DFT results

formula	space group	case	theory	electron effective mass [mₑ]
tetragonal strontium zirconium tin oxide (Sr4Zr3SnO12)	P4/mmm, No. 123	external pressure of 2 GPa	r2SCAN	0.57